| Crystal | Case | Functional | Remark | net number of Mo atoms deposited per unit area per cycle at 300 °C [atoms/nm²] | net number of Mo atoms deposited per unit area per cycle at 400 °C [atoms/nm²] |
|---|---|---|---|---|---|
| Mo(110) surface under thermal ALD of Mo with Mo(C6H6)(CO)3, CH3CH2I and H2 supplied in turn | doses: 10 Pa for 2 s then 100 Pa for 10 s then 100 Pa for 10 s, with 5 s purges | a mean-field microkinetic model on optB88-vdW//rev-vdW-DF2 (worse than guessing on published processes) | this model missed its lab check; the model has no sink for the precursor's carbon, so any that stays limits growth; no growth of Mo, with solid C favoured; that may be false, as this functional puts deposition too far uphill; the precursor alone deposits more if its residues can form a compound | 0.043 | 0.00 |